SG4 run on BaAl4Ge2Si (P4/mmm, no. 123) finished: DOS near EF (about ±0.2 eV) = 0.382 states/eV per atom
PBE0 run on 3R-MoS2, -1% [1-100] uniaxial strain finished: calculated band gap Eg = 2.3 eV
r²SCANh run on InO (I4/mmm, no. 139), (001) in-plane biaxial strain of +2% finished: calculated minimum vertical band gap = 1.324 eV
WC run on ScAu4Al (F-43m) finished: calculated band gap Eg = 0.0 eV
PBEsol+D3(BJ) run on Ga2GeSe (I-42d, no. 122) (remark: doubtful) finished: hole conductivity effective mass (directional harmonic mean) = 0.088 m_0
r2SCAN run on InGaS2Te (Cc) finished: maximum zone-centre vibrational frequency of the computational cell = 381.9 cm⁻¹, energy relative to the composition-weighted average of Ga2S2Te and In2S2Te in their Cc forms = 10.66 meV/atom
PBEsol run on Ca3Al2As4 (C2/c, no. 15), (010) in-plane biaxial strain of +1.2% finished: calculated minimum vertical band gap = 1.033 eV
PBEsol run on BeMg4SSe4 (R3m, no. 160) finished: hole conductivity effective mass (directional harmonic mean) = 0.564 m_0
PBEsol run on A15 V3Ga (Pm-3n), +3.6% shear strain between [110] and [001] finished: lowest optical-branch frequency at the BZ center (negative for an imaginary mode) = 76.57 cm⁻¹
rev-vdW-DF2 run on K2SnBr4 (C2/m, no. 12) (remark: doubtful: it relaxed to a cell whose proportions differ from the given one's by over 8%) finished: lowest optical-branch frequency at the BZ center (negative for an imaginary mode) = 34.94 cm⁻¹
HSE06 run on La2Rh (R-3m, no. 166) finished: Debye temperature from elastic constants = 152.5 K
CAM-B3LYP+SOC run on Mg2Cd2ZnSe5 (Imm2, no. 44) finished: cell volume per atom = 27 Å^3/atom
PET-OMAD-S (machine-learned potential) run on Mg2SeTe (P3m1, no. 156) finished: elastic stiffness c44 = 10.42 GPa, VRH Poisson's ratio = 0.367, vL (polycrystal) = 3.885 km/s, polycrystalline transverse sound velocity = 1.782 km/s, Debye temperature from elastic constants = 193.3 K
PBEsol run on Ta3W2N5 (P-6m2, no. 187), using the Ta3Nb2N5 cell parameters finished: DOS near EF (about ±0.2 eV) = 0.370 states/eV per atom
HSE06 run on CaAc2O4 (I4/mmm, no. 139) finished: formation energy per atom = -3.0 eV atom⁻¹
HSE06 run on Sr2MgZr3N6 (C2/m, no. 12) finished: calculated band gap Eg = 1.5 eV